Calculated properties

Q: What does r2SCAN give for CaAg5Al7 [Imm2]?
A: The unscreened Drude plasma energy is 4.83 eV, the lowest principal unscreened plasma frequency is 4.55 eV, the position of the lowest plasmon resonance is 12.61 eV, the −ε_1/ε_2 at 633 nm is 0.26, the solar absorptance of an opaque sample is 32 % and the visible transmittance T_vis at a film thickness of 10 nm is 14 %.